Computed values

Formula  Space group  System  Method  Remark  Result
monoclinic ordered MgHf0.5Ti0.5N2  P2/m  neutral v_Mg defect (site 1 of 2), 32 atoms per supercell  r²SCAN  doubtful  net spin moment of the cell 0.357 μB; largest spin moment on one atom 0.055 μB
monoclinic AgTl2CrCl6  C2/m  Mg_Tl defect, substituted fraction x = 1/8  GGA-PBEsol  -  net spin moment of the cell 13 μB; largest spin moment on one atom 2.981 μB
orthorhombic BaMgTe2O7  Ama2  Sb_Te defect (4-fold site), substituted fraction x = 1/12  GGA-PBEsol  doubtful: the cell isn't fully relaxed  net spin moment of the cell 1 μB; largest spin moment on one atom 0.142 μB
rhombohedral IrAlF6  R-3  neutral v_F defect, 32 atoms per supercell  DFT-LDA  -  net spin moment of the cell 1 μB; largest spin moment on one atom 0.795 μB
cubic Mn3Pt  Pm-3m  Ru_Mn defect, 8.33% Ru substitution  r²SCAN  doubtful: the cells may be in different spin or electronic states, so their differences needn't come from the stated change  net spin moment of the cell 36.04 μB
trigonal ordered Ga0.75Al0.25Se  P3m1  As_Se defect (site 5 of 8), substituted fraction x = 1/24  DFT-LDA  doubtful  net spin moment of the cell 0.000 μB; largest spin moment on one atom 0.000 μB
alpha-V2O5  Pmmn  Mg substituting for V, 1 in 8  r²SCAN  doubtful: the cell's symmetry or starting geometry may have kept it from a lower structure  net spin moment of the cell 3 μB; largest spin moment on one atom 1.767 μB
Cs5H4Br  C2/m  neutral Cs vacancy (next to 6 H), 30-atom cell  GGA-PBEsol  -  net spin moment of the cell 1 μB; largest spin moment on one atom 0.113 μB
monoclinic Rb2BaO2  C2/m  N_O defect, substituted fraction x = 1/14  r²SCAN  -  net spin moment of the cell 1.026 μB; largest spin moment on one atom 1.694 μB
orthorhombic C3N  Cmmm  neutral C_N defect, 32 atoms per supercell  rVV10  doubtful: the moment doesn't fit the electron count, so bands are partly filled on this k-mesh  net spin moment of the cell 0.527 μB; largest spin moment on one atom 0.091 μB
Gd2ZnO4  C2/m  neutral O vacancy (site 3 of 4), 28-atom cell  GGA-PBEsol  -  net spin moment of the cell 56 μB; largest spin moment on one atom 6.854 μB
orthorhombic CsAlH2  Cmcm  neutral v_H defect, 64 atoms per supercell  r²SCAN  -  net spin moment of the cell 1 μB; largest spin moment on one atom 0.044 μB